According to DFT-PBE, the Si–Si dimer bearing HS– on the left atom and –OCH3 on the right has an energy cost of strain and steric crowding of 0.07 eV per dimer and an IP of 4.28 eV.
According to DFT-PBE, a surface of H3C–Si–Si(O)–Cl dimers strained by −1% has an energy cost of strain and steric crowding of 1.06 eV per dimer and an IP of 4.87 eV.
At the DFT-PBE level, the HO–Si(O)(O)–O–Si–CH3 surface dimer shows an energy cost of strain and steric crowding of 0.39 eV per dimer and an IP of 4.31 eV.
At the DFT-PBE level, the oxygen-bridged dimer H3C–Si(O)(O)–O–Si–H on a surface strained by +1% shows an energy cost of strain and steric crowding of 0.41 eV per dimer and an IP of 4.27 eV.
According to DFT-PBE, the Si(O)(O)–CH2–Si dimer structure capped with hydrogen at both ends has an energy cost of strain and steric crowding of 0.67 eV per dimer and an IP of 4.07 eV.
At the DFT-PBE level, F–Si–Si(O)(O)–F surface dimer (ε = −0.5%) shows an energy cost of strain and steric crowding of 0.91 eV per dimer and an IP of 6.25 eV.
At the DFT-PBE level, a surface of H2N–Si–Si(O)–F dimers strained by +0.5% shows an energy cost of strain and steric crowding of 0.85 eV per dimer.
According to DFT-PBE, the Si–Si(O) dimer bearing H2N– (left) and –OH (right) groups and subjected to +0.5% strain has an energy cost of strain and steric crowding of 0.76 eV per dimer.
At the DFT-PBE level, F–Si–NH–Si–OCH3 dimers shows an energy cost of strain and steric crowding of 0.05 eV per dimer and an IP of 4.18 eV.
According to DFT-PBE, the HO–Si(NH)–S–Si–SH surface dimer at +0.5% strain has an energy cost of strain and steric crowding of 1.35 eV per dimer.
At the DFT-PBE level, NC–Si(O)(O)–S–Si–OH dimers at +0.5% strain shows an energy cost of strain and steric crowding of 0.94 eV per dimer and an IP of 6.52 eV.
According to DFT-PBE, the H3CO–Si(O)(O)–Si–SH surface dimer under −1% strain has an energy cost of strain and steric crowding of 0.70 eV per dimer and an IP of 4.14 eV.
At the DFT-PBE level, a surface of H2N–Si–O–Si–NH2 dimers strained by +2% shows an energy cost of strain and steric crowding of -0.20 eV per dimer and an IP of 3.61 eV.
According to DFT-PBE, the O-bridged dimer HS-Si-O-Si-H has an energy cost of strain and steric crowding of 0.12 eV per dimer and an IP of 4.91 eV.
At the DFT-PBE level, Cl–Si(NH)–O–Si–NH2 dimers at −1% strain shows an energy cost of strain and steric crowding of 0.89 eV per dimer and an IP of 4.59 eV.
At the DFT-PBE level, NC–Si–S–Si–F dimers at −2% strain shows an energy cost of strain and steric crowding of 0.86 eV per dimer.
According to DFT-PBE, H3CO–Si(O)(O)–Si(O)(O)–PH2 dimers at +1.5% strain has an energy cost of strain and steric crowding of 1.51 eV per dimer and an IP of 3.99 eV.
According to DFT-PBE, HO–Si(O)(O)–Si–NH2 dimers at +0.5% strain has an energy cost of strain and steric crowding of 0.50 eV per dimer and an IP of 4.25 eV.
At the DFT-PBE level, the Si dimer terminated by F on the left atom and Br on the right shows an energy cost of strain and steric crowding of 0.18 eV per dimer and an IP of 5.80 eV.
At the DFT-PBE level, the Br–Si–Si–Cl surface dimer under +1.5% strain shows an energy cost of strain and steric crowding of 0.08 eV per dimer and an IP of 5.49 eV.
According to DFT-PBE, the oxygen-bridged dimer H3CO–Si(NH)–O–Si–H on a surface strained by −1% has an energy cost of strain and steric crowding of 0.89 eV per dimer and an IP of 3.76 eV.
At the DFT-PBE level, NC–Si–Si–CH3 dimers shows an energy cost of strain and steric crowding of 0.06 eV per dimer.
At the DFT-PBE level, the H3CO–Si(O)–O–Si–CCH surface dimer at +1% strain shows an energy cost of strain and steric crowding of 0.66 eV per dimer.
At the DFT-PBE level, the H2N-Si-O-Si(O)(O)-CH3 dimer structure at a strain of +1.5% shows an energy cost of strain and steric crowding of 0.39 eV per dimer and an IP of 3.85 eV.